Task: estimate the r2SCAN+rVV10 result for a surface Ir atom (bonded to O and 9 Ir, and to N of the adsorbate; 1.1 Å below the adsorbate-free surface's top heavy atom; one of 2 alike) beside intact adsorbed NH on Ir(111) with a quarter monolayer of O adsorbed at fcc hollows in a (2×2) pattern (coverage 0.98 per nm²).
Answer: bond length Ir-O 2.06 Å, shortest bond length Ir-Ir 2.66 Å, longest bond length Ir-Ir 2.87 Å and bond length Ir-N (to the adsorbate) 2.01 Å